Simulation summary

K2Si4O9 (space group P6_3/m), (11-20)-oriented surface by r2SCAN (remark: perhaps lowered by a distortion) → γ_surf 1.3 J m⁻²
AlAsO4 (space group I41md) by r2SCAN → density 5.12 g cm⁻³, cohesive energy 5.12 eV/atom [observed: AlAsO4 (trigonal, P3121): density = 3.25 g/cm³ (298 K)]
Ru5Rh7 (space group P3m1) by r2SCAN → magnetization M 0.0 μ_B/atom
NbIn14Te14 (space group P-1), (100)-oriented surface by r²SCAN+rVV10 → work function 4.3 eV
In3GeO6 (space group Cmc2_1), (010)-oriented surface by r2SCAN → γ_surf 0.5 J m⁻²
V10SrO15 (space group Cmce) by r²SCAN+U → elastic shear modulus 85 GPa, E 219 GPa
BaSr2O3 (space group Immm) by r2SCAN → high-frequency dielectric constant 3.66, lowest optical phonon frequency ω_opt(Γ) 76 cm-1, max. Gamma-point phonon frequency (incl. LO/TO splitting) 455 cm-1
Mn3Nb8O16 (space group Pmna) by r2SCAN → magnetization M 0.5 μ_B/atom
TlMo6B6 (space group P-4m2), (001)-oriented surface by the study of adsorption in HSE06 (starting from r²SCAN's structures) → E_ad of O using HSE06 0.73 eV
Bi2Ba2O5 (space group Pbam) by r²SCAN+U → elastic shear modulus 35 GPa, E 89 GPa
TcWTa14Ba8O48 (space group P312) by r2SCAN (remark: without LO-TO splitting) → highest-frequency Γ mode without LO–TO splitting 798 cm-1
HfSiS4 (space group C2/m) by r2SCAN → density 3.87 g cm⁻³, energy above the convex hull of competing phases 65 meV per atom, cohesive energy 5.02 eV/atom
ZrTi3O8 (space group P2/c) by r2SCAN → magnetization M 0.0 μ_B/atom
Zr11Pb2N10 (space group P-3m1) by r2SCAN → E_form -1.7 eV/atom
TaZnLaSrO6 (space group P2_1) by r²SCAN+U, scaled to measurement → r2SCAN+U-derived photon energy of Mn(II) emission 1.64 eV
Cd2MgTe3 (space group Cc) by HSE06 with spin-orbit coupling → offset of the lowest direct bandgap above the fundamental bandgap (HSE06 hybrid functional with spin–orbit interaction) 0.00 eV, HSE06 band gap reduction due to spin-orbit coupling 0.29 eV
Mg12TeS11 (space group Pmmm), interstitial H atom (H_i) by r²SCAN, against HSE06's band edges → defect formation energy of interstitial hydrogen in the +1 charge state for E_F at the top of the valence band 1.26 eV
HgHf3C2 (space group P6_3/mmc) by r2SCAN → calculated band gap 0.0 eV
Ti15PdSr16O48 (space group Fm-3m) by HSE06 → calculated band gap 3.4 eV
Mn5Pt6Sb5 (space group I-4), elements: metals by r2SCAN → lowest antisite pair formation energy 0.52 eV
HgOS (space group P2_1) by r²SCAN+rVV10 → E_form -0.7 eV/atom
ZnCu2Ti (space group Fm-3m) by r2SCAN → E_form -0.2 eV/atom
Bi4LiS7 (space group Cm), (001)-oriented surface by r²SCAN+rVV10 → γ_surf 0.3 J m⁻²
BaSnB2O6 (space group R-3) by HSE06 with spin-orbit coupling where it matters, at 300 K → electron density-of-states effective mass (HSE06) 0.70 m₀
Ba26TmO26N (space group I4mm) by r²SCAN0 (remark: 4f moments left out) → magnetization M 0.0 μ_B/atom
Ta11ZrHfBi3O36 (space group P1) by r²SCANh → cell volume per atom 13 A^3/atom
Na2SnO6H6 (space group R-3) by r2SCAN → cell volume per atom 10 A^3/atom
Be3ZnLiAsTe3 (space group P3m1), (11-20)-oriented surface by r2SCAN → γ_surf 0.4 J m⁻²
MgSnO3 (space group P-31c) by r2SCAN → compression modulus 137 GPa
KSc3O5 (space group C2/m), (001) surface by r²SCAN+rVV10 → γ_surf 1.1 J m⁻²
LiSbSeS (space group Pnma) by HSE06 → calculated band gap 2.0 eV
Rb2Ir3O8 (space group C2/m) by r2SCAN → elastic shear modulus 27 GPa, E 72 GPa